Simulation summary

AlAuPd2 (P4/mmm)
functional: DFT-r2SCAN
D(E) averaged from about 0.2 eV below to about 0.2 eV above EF: 0.305 states/eV per atom
average band velocity magnitude at EF: 8.441 10⁵ m/s
GH: 49.31 GPa
polycrystalline Young's modulus (Hill): 134.7 GPa
single-crystal elastic constant C11: 224.8 GPa
single-crystal elastic constant C12: 128.8 GPa